First-principles data

When a C atom (in C2H5; bonded to 3 H and C, and to Ru of the surface; one of 2 alike) of reacted GaEt3 (split into C2H5Ga (on Al and Ru) and 2 × C2H5 (on Ru)) on bare RuAl(110) surface (surface coverage 1.00 nm⁻²) is calculated with PBEsol ΔSCF on r²SCAN+rVV10 geometries (remark: not checked against measurements; other products may be lower), the shift in carbon 1s binding energy from that of C bonded to 3 H and C in triethylgallium (TEG) vapor, once the pre-adsorption surface work function is added is -0.27 eV.

We ran ωB97M-V//ωB97X-D3(BJ) on the electron-induced loss of a singly charged chlorine cation from gas-phase BCl$_{2}$(PH$_{3}$) leaving neutral BCl(PH$_{3}$) and 2 free electrons (remark: not checked against measurements; a ground state's spin is unsure; a ligand is only loosely held, with no true bond) and found that its 0 K thermochemical threshold energy is 17.19 eV.

When the Mg-H pair (Mg$_\text{Si}$–H$_\text{i}$) in β-silicon nitride (P6$_{3}$/m, no. 176) (charge 0, spin 1/2, about Cs symmetry, nucleus: Si with 4 N at 1.71 to 1.73 Å, 1.73 Å from the atom with the most spin) is calculated with HSE (remark: the isotropic part lacks core polarization), the ²⁹Si A-tensor principal component of least magnitude is 25.7 MHz, the intermediate-magnitude principal value of the ²⁹Si hyperfine tensor is 25.8 MHz and the largest-magnitude principal component of A(²⁹Si) is 26.9 MHz.

We ran ωB97M-V//ωB97X-D3(BJ) on the gas-phase dissociation TiCl(OMe)2⁻ → Ti(OMe)2⁻ + Cl (remark: not checked against measurements; a ground state's spin is unsure) and found that its energy change on dissociation at 0 K is 4.94 eV.

When the fcc Cu(111) / 4 atomic planes of rock-salt TaC(001) / fcc Cu(111) junction (listed from the bottom up, matched at 9:5:9 surface cells, strained by up to 1.3%, each crystal's close-packed rows turned from the last one's by 16° then 16°, the two leads aligned) is calculated with r²SCAN (remark: this method missed its lab check; an idealized interface), the work of adhesion between the TaC and the upper Cu is 1.88 J m⁻².

When C in an interstitial position (C$_\text{i}$) in ZB indium(III) arsenide is calculated with DD-RSH-CAM (remark: this charge state isn't settled), the nearest-neighbour distance d$_{NN}$ of C (neighbour: As), charge +1 is 1.89 angstrom.

When reacted TiCl4 (split into Cl3Ti (on O and Ru) and Cl (on Ru)) on Ru(0001), with a quarter layer of O in hcp hollows (2×2) (coverage 0.99 per nm²) is calculated with r²SCAN on r²SCAN+rVV10 geometries (remark: other products may be lower), the post-adsorption work function φ is 5.62 eV.

When loss of H⁺ from gas-phase SiH(OSiH$_{3}$)⁺ leaving neutral Si(OSiH$_{3}$) is calculated with ωB97M-V//ωB97X-D3(BJ) (remark: not checked against measurements), the energy change on dissociation at 0 K is 8.25 eV.